Simulation summary

dried amorphous SiO2, with strained, exposed Si and 1.4 free OH per nm², Si atom (in C8H11O2Si; bonded to 2 O and C, and to O of the surface) of reacted SiPh(OMe)3 (split into C8H11O2Si (on O) and CH3O (on Si)), coverage 0.69 per nm² / r²SCAN ΔSCF on r²SCAN+rVV10 geometries (remark: not checked against measurements; one small patch, and a learned potential made the glass; the surface is metastable, as it has a lower form; other products may be lower) / core-level Si 2p3/2 binding-energy shift (relative to Si bonded to 3 O and C in gaseous SiPh(OMe)3): -0.36 eV / initial-state part of the Si 2p3/2 shift (relative to Si bonded to 3 O and C in gaseous SiPh(OMe)3): 0.12 eV / final-state (screening) part of the Si 2p3/2 shift (relative to Si bonded to 3 O and C in gaseous SiPh(OMe)3): -0.48 eV